First-principles data

r²SCAN ΔSCF on r²SCAN+rVV10 geometries run on bare Si(100) in the p(2×2) buckled-dimer reconstruction, surface Si atom (bonded to 3 Si, and to Si of the adsorbate; 0.4 Å below the adsorbate-free surface's top heavy atom) beside intact adsorbed SiH2(NEt2)2, coverage 0.42 × 10¹⁴ cm⁻² (remark: its lab check passed, but had no case like this; partly dissociated, with a bond stretched by over 18%; at best metastable, as a reacted form is lower) finished: core-level Si 2p3/2 binding energy (from the vacuum level of the adsorbate-free surface, calibrated to one measured line) = 104.21 eV, core-level Si 2p3/2 binding-energy shift (relative to the substrate's own line) = -0.03 eV, initial-state part of the Si 2p3/2 shift (relative to the substrate's own line) = -0.04 eV, final-state (screening) part of the Si 2p3/2 shift (relative to the substrate's own line) = 0.01 eV
RPBE ΔSCF on r²SCAN+rVV10 geometries run on (0001) face of ruthenium with 25% of its hcp hollows filled by oxygen in a 2×2 superstructure, Si atom (bonded to 2 F, and to O and Ru of the surface) of intact adsorbed SiF2, coverage 0.99 × 10¹⁴ cm⁻² (remark: its lab check passed, but had no case like this; a bond of the surface opens) finished: core-level Si 2p3/2 binding energy (from the Fermi level, calibrated to one measured line) = 100.89 eV
RPBE ΔSCF on r²SCAN+rVV10 geometries run on bare C54-TiSi2(001), surface Si atom (bonded to Si and 4 Ti, and to B of the adsorbate; 0.2 Å below the adsorbate-free surface's top heavy atom) beside intact adsorbed BMe3, coverage 0.64 per nm² (remark: its lab check passed, but had no case like this; the thin slab distorts; the surface is metastable, as it has a lower form; a bond of the surface opens) finished: core-level Si 2p3/2 binding energy (from the Fermi level, calibrated to one measured line) = 98.94 eV, core-level Si 2p3/2 binding-energy shift (relative to the substrate's own line) = -0.14 eV
PBEsol ΔSCF on r²SCAN+rVV10 geometries run on dried amorphous SiO2, with strained, exposed Si and 1.4 free OH per nm², surface Si atom (bonded to 4 O, and to N of the adsorbate; 1.4 Å below the adsorbate-free surface's top heavy atom) beside intact adsorbed ZrCp(NMe2)3, coverage 0.69 per nm² (remark: its lab check passed, but had no case like this; one small patch, and a learned potential made the glass; the surface is metastable, as it has a lower form; partly dissociated, with a bond stretched by over 18%; at best metastable, as a reacted form is lower) finished: core-level Si 2p3/2 binding energy (from the vacuum level of the adsorbate-free surface, calibrated to one measured line) = 108.69 eV, core-level Si 2p3/2 binding-energy shift (relative to the substrate's own line) = 0.12 eV